Compound; Space group; Case; Functional; Remark; E_f [eV]
indium arsenide; -; neutral arsenic vacancy, As-rich environment, 32 atoms per supercell; DFT (PBE); -; 2.52
GeSi₂N₄; P2₁/m, no. 11; neutral interstitial nitrogen, 28-atom supercell, referenced to the pure elements; DFT (PBEsol); -; 4.80
Nb₆BC₃; C2, no. 5; neutral boron-on-carbon antisite (next to 1 C and 8 Nb), 30-atom supercell, referenced to the pure elements; r2SCAN+D3(BJ); -; -1.17
Nb₂TaN₃; R32, no. 155; neutral tantalum vacancy, in-plane strain: -1% biaxial, plane: (0001), cell size: 24 atoms, μi = μi(pure element); DFT (PBE); doubtful: it includes the strain energy of another functional's geometry; 3.10
Al₅Co; P2/m, no. 10; neutral aluminum-on-cobalt antisite, Co-rich limit, 24-atom supercell under +2% (001) biaxial strain ({111} of the parent cubic lattice); SevenNet-l3i5 (machine-learned potential); -; 0.63
Ga₂AgHf; P4/mmm, no. 123; neutral hafnium-on-gallium antisite, 32-atom supercell, referenced to the pure elements; PET-MAD-S 1.6 (machine-learned potential); -; 0.90
GeSiC₂; P3m1, no. 156; neutral carbon vacancy (next to 1 Ge and 3 Si), in-plane strain: -1% biaxial, plane: (0001), cell size: 32 atoms, μi = μi(pure element); DFT-LDA; doubtful: it includes the strain energy of another functional's geometry; 3.54
BiSb3Te6; -; neutral Sb-on-Te antisite (site 4 of 6) in a sheet, 20-atom cell, from the pure elements; DFT (PBEsol); -; 1.02